Computed values

| compound | space group | method | remark | GeSi₃–GeSn₃ mixing energy (Cmme endmembers as reference) [meV atom⁻¹] |
|---|---|---|---|---|
| GeSn2Si | Cm | r2SCAN+rVV10 | doubtful: it includes the strain energy of another functional's geometry | 75.75 |